First-principles data

At the r²SCAN with HSE06 band edges level, a substitutional Ta impurity at the La site (TaLa) in hexagonal lanthana (No. 164) (remark: spin-orbit coupling matters here, and is left out; less sure for a partly filled d or f shell; r2SCAN misplaces the host's 4f levels; a charge may not be stable; the host's gap may be too narrow) shows a (+1/+2) charge transition level above the VBM of 4.22 eV, a (+1/+2) charge transition level below the CBM of 1.07 eV, a (0/+1) charge transition level above the VBM of 4.33 eV, a (0/+1) charge transition level below the CBM of 0.96 eV, a (−3/−2) charge transition level above the VBM of 4.75 eV and a (−3/−2) charge transition level below the CBM of 0.53 eV.

At the optB88-vdW//r²SCAN+rVV10 level, the reaction O-H* + MoO2Br2 → O-MoO2Br* + HBr on methylated amorphous SiO2 with 2.8 × 10¹⁴ Si-CH3/cm² and 1.4 × 10¹⁴ OH/cm² (SiOCH model) (slab cell with a surface area of 1.45 nm²) (remark: r2SCAN+rVV10 missed its lab check on barriers; one patch of a glass that a learned potential made; the slab may have a lower form) shows a surface reaction barrier starting from the adsorbed state of 0.94 eV and an energy of the transition state with respect to the separated reactants of 0.08 eV.